Calculated properties

Calculations on the (001) facet of diamond-cubic Ge (Fd-3m) (hydrogen-terminated film, 10.0 Å thick) with SCAN yield an excess energy per unit surface area vs. the bulk and free H₂ molecules of 0.680 J/m^2. With PBE, we obtain for the (110) facet of zinc-blende SiGe (hydrogen-terminated film, 7.9 Å thick) (remark: doubtful: it includes the strain energy of another functional's geometry) an excess energy per unit surface area vs. the bulk and free H₂ molecules of 0.239 J/m^2. With SevenNet-0 (machine-learned potential), we obtain for the (0001) facet of hexagonal diamond Si (hydrogen-terminated film, 9.5 Å thick) an excess energy per unit surface area vs. the bulk and free H₂ molecules of -0.059 J/m^2. Calculations on the (110) facet of β-SiC (hydrogen-terminated film, 9.3 Å thick) with LDA (remark: doubtful: it includes the strain energy of another functional's geometry) yield an excess energy per unit surface area vs. the bulk and free H₂ molecules of -0.181 J/m^2.